* MoCp2H2/H2 thermal ALD process for Mo on Mo(321), doses: 10 Pa for 2 s then 100 Pa for 10 s, with 5 s purges: a mean-field microkinetic model on r2SCAN+rVV10//rev-vdW-DF2 (worse than guessing on published processes) (remark: this model missed its lab check; every site acts as a step edge in the model; the precursor already loosens a ligand as it lands; the model has no sink for the precursor's carbon, so any that stays limits growth; saturation is unsure, as dense layers rebuild the surface; no growth of Mo, with solid MoC favoured; that may be false, as this functional puts deposition too far uphill) net Mo growth per cycle (100 °C) 0.00 atoms/nm², net Mo growth per cycle (200 °C) 0.00 atoms/nm², net Mo growth per cycle (300 °C) 0.00 atoms/nm²